According to r2SCAN, tetragonal Tl2AgMnTe4 (space group I-42m) has a volume of 36.0 Å³ per atom. At the rev-vdW-DF2 level, trigonal MnN2Se2 (space group P-3m1) (+1.5% equibiaxial strain in (0001)) shows a volume of 21.0 Å³ per atom.